Calculated properties

Compound & System & Functional & Remark & Result \\
\hline
wurtzite ZnS with Mg on 50% of the cation sites & stress-free, one quasi-random Zn24Mg24S48 cell, uniform polarization reversal through the layered hexagonal structure & DFT-r2SCAN & not checked against measurements & ferroelectric switching barrier 211.8 meV per formula unit; reaction energy of polarization switching, E$_{final}$ − E$_{initial}$, without dopant rearrangement 0.1 meV per formula unit \\
wurtzite AlN with In on 8.33% of the cation sites and Lu on 8.33% of the cation sites & stress-free, one quasi-random Al40In4Lu4N48 cell, lowest unconstrained path found for polarization reversal in 48 formula units & DFT-r2SCAN & not checked against measurements & ferroelectric switching barrier 83.3 meV per formula unit \\
polar o-Hf$_{0.5}$Zr$_{0.5}$O$_2$ with 3.12% of the cations replaced by Be and 1.56% of the O sites left vacant as compensation & +2% biaxially strained (001) film, disorder represented by a single Zr$_{16}$Hf$_{15}$BeO$_{63}$ SQS, concerted polarization flip via Pbcm as the oxygens pass between cations from one side of their plane to the other & r2SCAN+rVV10 & not checked against measurements & ferroelectric switching barrier 148.5 meV per formula unit; reaction energy of polarization switching, E$_{final}$ − E$_{initial}$, without dopant rearrangement 0.5 meV per formula unit; switched charge density along c divided by two (P$_s$) 73.6 μC/cm2 \\
polar orthorhombic (Pca21) Hf$_{0.5}$Zr$_{0.5}$O$_2$ & 0% biaxially strained (011) film, disorder represented by a single Hf$_{16}$Zr$_{16}$O$_{64}$ SQS, concerted polarization flip via Pbcm as the oxygens pass between cations from one side of their plane to the other & DFT (LDA) & not checked against measurements & ferroelectric switching barrier 152.7 meV per formula unit; switched charge density along c divided by two (P$_s$) 66.7 μC/cm2 \\
Sr,W-codoped polar orthorhombic HfO$_2$ (Pca2₁) with 6.25% Sr and 6.25% W on the cation sites & stress-free, one Hf$_{28}$Sr$_2$W$_2$O$_{64}$ SQS, most favourable unconstrained ferroelectric reversal path identified in a cell of 32 f.u. & DFT (LDA) & not checked against measurements; the saddle is unconfirmed & ferroelectric switching barrier 24.0 meV per formula unit \\
polar orthorhombic (Pca21) Hf0.5Zr0.5O2 with Ti on 12.5% of the cation sites & (001) film at -2% biaxial strain, one quasi-random Hf14Zr14Ti4O64 cell, lowest unconstrained path found for polarization reversal in 32 formula units & HSE06 on r2SCAN+rVV10 geometries & not checked against measurements; the path passes a structure below both polar states & ferroelectric switching barrier 25.0 meV per formula unit \\
wurtzite AlN with Zn on 8.33% of the cation sites and Hf on 8.33% of the cation sites & (0001) film at +2% biaxial strain, one quasi-random Al40Zn4Hf4N48 cell, lowest unconstrained path found for polarization reversal in 48 formula units & DFT-PBEsol & not checked against measurements & ferroelectric switching barrier 68.5 meV per formula unit \\
wurtzite-structure GaN with 4.17% of its cation sites occupied by Fe & stress-free, one Ga$_{46}$Fe$_2$N$_{48}$ SQS, most favourable unconstrained ferroelectric reversal path identified in a cell of 48 f.u. & DFT-PBEsol & not checked against measurements & ferroelectric switching barrier 115.5 meV per formula unit \\
polar o-Hf$_{0.75}$Zr$_{0.25}$O$_2$ with 6.25% of the cations replaced by Ga and 1.56% of the O sites left vacant as compensation & no applied stress, one quasirandom Hf$_{23}$Zr$_7$Ga$_2$O$_{63}$ supercell, single-domain homogeneous reversal, Pbcm-mediated, O crossing from one side of the cation planes to the other & DFT-r2SCAN & not checked against measurements & ferroelectric switching barrier 159.5 meV per formula unit; reaction energy of polarization switching, E$_{final}$ − E$_{initial}$, without dopant rearrangement 5.3 meV per formula unit; switched charge density along c divided by two (P$_s$) 72.4 μC/cm2 \\
polar orthorhombic (Pca21) ZrO2 with Se on 3.12% of the anion sites & stress-free, Zr32O62Se2 cell, uniform polarization reversal with oxygen crossing the cation planes, through Pbcm & DFT-PBEsol & not checked against measurements & ferroelectric switching barrier 81.9 meV per formula unit; reaction energy of polarization switching, E$_{final}$ − E$_{initial}$, without dopant rearrangement 0.2 meV per formula unit; switched charge density along c divided by two (P$_s$) 56.1 μC/cm2 \\
polar orthorhombic (Pca21) Hf0.5Zr0.5O2 with La on 12.5% of the cation sites and W on 6.25% of the cation sites & stress-free, one quasi-random Hf13Zr13La4W2O64 cell, uniform polarization reversal through the tetragonal structure & DFT (LDA) & not checked against measurements & ferroelectric switching barrier 15.5 meV per formula unit; reaction energy of polarization switching, E$_{final}$ − E$_{initial}$, without dopant rearrangement -0.9 meV per formula unit; switched charge density along c divided by two (P$_s$) 47.7 μC/cm2 \\
GaN (wurtzite), Ca content 8.33% and Hf content 8.33% of cation sites & (0001) film, 0% biaxial strain, Ga$_{40}$Ca$_4$Hf$_4$N$_{48}$ SQS cell, homogeneous polarization switching via the h-BN-like structure & DFT-PBEsol & not checked against measurements & ferroelectric switching barrier 415.2 meV per formula unit; reaction energy of polarization switching, E$_{final}$ − E$_{initial}$, without dopant rearrangement 12.4 meV per formula unit; switched charge density along c divided by two (P$_s$) 123.4 μC/cm2 \\
Mg-substituted wurtzite AlN, 6.25% on cation sites, with 2.08% of N sites vacant to compensate & stress-free, one Al$_{45}$Mg$_3$N$_{47}$ SQS, most favourable unconstrained ferroelectric reversal path identified in a cell of 48 f.u. & DFT-PBEsol & not checked against measurements & ferroelectric switching barrier 78.7 meV per formula unit \\
wurtzite GaN with Li on 4.17% of the cation sites and Ta on 4.17% of the cation sites & stress-free, one quasi-random Ga44Li2Ta2N48 cell, uniform polarization reversal through the layered hexagonal structure & DFT-r2SCAN & not checked against measurements & ferroelectric switching barrier 391.3 meV per formula unit; reaction energy of polarization switching, E$_{final}$ − E$_{initial}$, without dopant rearrangement 3.0 meV per formula unit; switched charge density along c divided by two (P$_s$) 131.6 μC/cm2 \\
polar orthorhombic (Pca21) ZrO$_2$ with Ce on 12.5% of the cation sites & (111) film, 0% biaxial strain, Zr$_{28}$Ce$_4$O$_{64}$ SQS cell, homogeneous polarization switching with polar and spacer layers interchanged & DFT (LDA) & not checked against measurements & ferroelectric switching barrier 17.4 meV per formula unit; reaction energy of polarization switching, E$_{final}$ − E$_{initial}$, without dopant rearrangement 5.1 meV per formula unit; switched charge density along c divided by two (P$_s$) 48.5 μC/cm2 \\
Li-substituted wurtzite Zn$_{0.67}$Mg$_{0.33}$O, 4.17% on cation sites, with 2.08% of O sites vacant to compensate & fully relaxed, one Zn$_{30}$Mg$_{16}$Li$_2$O$_{47}$ SQS, uniform switching through the layered hexagonal (P6_3/mmc) structure & DFT-PBEsol & not checked against measurements & ferroelectric switching barrier 45.7 meV per formula unit; reaction energy of polarization switching, E$_{final}$ − E$_{initial}$, without dopant rearrangement 4.8 meV per formula unit; switched charge density along c divided by two (P$_s$) 78.5 μC/cm2 \\
wurtzite AlN with Mg on 8.33% of the cation sites and Ge on 8.33% of the cation sites & stress-free, one quasi-random Al40Mg4Ge4N48 cell, lowest unconstrained path found for polarization reversal in 48 formula units & DFT (LDA) & not checked against measurements & ferroelectric switching barrier 88.7 meV per formula unit \\
polar o-ZrO$_2$ with 6.25% of the cations replaced by Tm and 1.56% of the O sites left vacant as compensation & no applied stress, one quasirandom Zr$_{30}$Tm$_2$O$_{63}$ supercell, single-domain homogeneous reversal, Pbcm-mediated, O crossing from one side of the cation planes to the other & DFT-PBEsol & not checked against measurements & ferroelectric switching barrier 137.7 meV per formula unit; reaction energy of polarization switching, E$_{final}$ − E$_{initial}$, without dopant rearrangement 2.1 meV per formula unit; switched charge density along c divided by two (P$_s$) 66.3 μC/cm2 \\
Y,Mo-codoped polar orthorhombic Hf$_{0.5}$Zr$_{0.5}$O$_2$ (Pca2₁) with 12.5% Y and 6.25% Mo on the cation sites & stress-free, one Hf$_{13}$Zr$_{13}$Y$_4$Mo$_2$O$_{64}$ SQS, most favourable unconstrained ferroelectric reversal path identified in a cell of 32 f.u. & DFT (LDA) & not checked against measurements; the saddle is unconfirmed & ferroelectric switching barrier 23.1 meV per formula unit \\
wurtzite GaN with Be on 4.17% of the cation sites and Si on 4.17% of the cation sites & stress-free, one quasi-random Ga44Be2Si2N48 cell, uniform polarization reversal through the layered hexagonal structure & DFT (LDA) & not checked against measurements & ferroelectric switching barrier 477.8 meV per formula unit; reaction energy of polarization switching, E$_{final}$ − E$_{initial}$, without dopant rearrangement -1.3 meV per formula unit; switched charge density along c divided by two (P$_s$) 138.5 μC/cm2 \\
polar o-HfO$_2$ with 6.25% of the cations replaced by Mg and 3.12% of the O sites left vacant as compensation & -2% biaxially strained (111) film, disorder represented by a single Hf$_{30}$Mg$_2$O$_{62}$ SQS, concerted polarization flip via Pbcm as the oxygens pass between cations from one side of their plane to the other & DFT-PBEsol & not checked against measurements & ferroelectric switching barrier 151.9 meV per formula unit; reaction energy of polarization switching, E$_{final}$ − E$_{initial}$, without dopant rearrangement 10.2 meV per formula unit; switched charge density along c divided by two (P$_s$) 68.3 μC/cm2 \\
polar Pca2₁ phase of Hf$_{0.5}$Zr$_{0.5}$O$_2$ doped with C on 3.12% of anion sites and compensated by vacancies on 3.12% of O sites & stress-free, one Hf$_{16}$Zr$_{16}$C$_2$O$_{60}$ SQS, most favourable unconstrained ferroelectric reversal path identified in a cell of 32 f.u. & r2SCAN+rVV10 & not checked against measurements & ferroelectric switching barrier 44.4 meV per formula unit \\
AlN (wurtzite), Mg content 8.33% and Hf content 8.33% of cation sites & (0001) film, +2% biaxial strain, Al$_{40}$Mg$_4$Hf$_4$N$_{48}$ SQS cell, homogeneous polarization switching via the h-BN-like structure & DFT-r2SCAN & not checked against measurements & ferroelectric switching barrier 199.9 meV per formula unit; reaction energy of polarization switching, E$_{final}$ − E$_{initial}$, without dopant rearrangement 1.8 meV per formula unit; switched charge density along c divided by two (P$_s$) 113.4 μC/cm2 \\
polar o-Hf$_{0.5}$Zr$_{0.5}$O$_2$ with 6.25% of the cations replaced by Ba and 3.12% of the O sites left vacant as compensation & +2% biaxially strained (111) film, disorder represented by a single Hf$_{15}$Zr$_{15}$Ba$_2$O$_{62}$ SQS, concerted polarization flip via Pbcm as the oxygens pass between cations from one side of their plane to the other & DFT-PBEsol & not checked against measurements; the polar phase is strongly distorted & ferroelectric switching barrier 138.5 meV per formula unit; reaction energy of polarization switching, E$_{final}$ − E$_{initial}$, without dopant rearrangement 8.5 meV per formula unit; switched charge density along c divided by two (P$_s$) 71.2 μC/cm2 \\
wurtzite GaN with Mg on 16.7% of the cation sites and Hf on 16.7% of the cation sites & (0001) film at +2% biaxial strain, one quasi-random Ga32Mg8Hf8N48 cell, uniform polarization reversal through the layered hexagonal structure & DFT-PBEsol & not checked against measurements & ferroelectric switching barrier 230.3 meV per formula unit; reaction energy of polarization switching, E$_{final}$ − E$_{initial}$, without dopant rearrangement -0.7 meV per formula unit; switched charge density along c divided by two (P$_s$) 110.5 μC/cm2 \\
GaN (wurtzite), Ca content 16.7% and Zr content 16.7% of cation sites & (0001) film, biaxial strain ε = -2%, one Ga$_{32}$Ca$_8$Zr$_8$N$_{48}$ quasirandom cell, lowest-lying unconstrained +P to −P path found, 48 f.u. & DFT-PBEsol & not checked against measurements & ferroelectric switching barrier 62.6 meV per formula unit \\
La,P-codoped polar orthorhombic Hf$_{0.5}$Zr$_{0.5}$O$_2$ (Pca2₁) with 3.12% La and 3.12% P on the cation sites & zero stress, single Hf$_{15}$Zr$_{15}$LaPO$_{64}$ SQS cell, homogeneous polarization switching with polar and spacer layers interchanged & DFT-r2SCAN & not checked against measurements & ferroelectric switching barrier 56.0 meV per formula unit; reaction energy of polarization switching, E$_{final}$ − E$_{initial}$, without dopant rearrangement 26.6 meV per formula unit; switched charge density along c divided by two (P$_s$) 45.5 μC/cm2 \\
wurtzite GaN with Lu on 33.3% of the cation sites & (0001) film at +3% biaxial strain, one quasi-random Ga32Lu16N48 cell, uniform polarization reversal through the layered hexagonal structure & DFT-PBEsol & not checked against measurements & ferroelectric switching barrier 193.9 meV per formula unit; reaction energy of polarization switching, E$_{final}$ − E$_{initial}$, without dopant rearrangement 1.1 meV per formula unit; switched charge density along c divided by two (P$_s$) 95.1 μC/cm2 \\
polar orthorhombic (Pca21) ZrO2 with Ho on 6.25% of the cation sites and compensating vacancies on 1.56% of the O sites & stress-free, one quasi-random Zr30Ho2O63 cell, lowest unconstrained path found for polarization reversal in 32 formula units & DFT-PBEsol & not checked against measurements & ferroelectric switching barrier 27.0 meV per formula unit \\
polar o-HfO$_2$ with 12.5% of the cations replaced by Sc and 3.12% of the O sites left vacant as compensation & 0% biaxially strained (001) film, disorder represented by a single Hf$_{28}$Sc$_4$O$_{62}$ SQS, concerted polarization flip via Pbcm as the oxygens pass between cations from one side of their plane to the other & DFT-r2SCAN & not checked against measurements & ferroelectric switching barrier 166.6 meV per formula unit; reaction energy of polarization switching, E$_{final}$ − E$_{initial}$, without dopant rearrangement 7.4 meV per formula unit; switched charge density along c divided by two (P$_s$) 70.9 μC/cm2 \\
Mg,Ta-codoped polar orthorhombic ZrO$_2$ (Pca2₁) with 3.12% Mg and 6.25% Ta on the cation sites & stress-free, one Zr$_{29}$Ta$_2$MgO$_{64}$ SQS, most favourable unconstrained ferroelectric reversal path identified in a cell of 32 f.u. & DFT-r2SCAN & not checked against measurements & ferroelectric switching barrier 32.6 meV per formula unit \\
AlN (wurtzite), Be content 25% and Ge content 25% of cation sites & stress-free, one Al$_{24}$Be$_{12}$Ge$_{12}$N$_{48}$ SQS, most favourable unconstrained ferroelectric reversal path identified in a cell of 48 f.u. & r2SCAN+rVV10 & not checked against measurements & ferroelectric switching barrier 91.6 meV per formula unit \\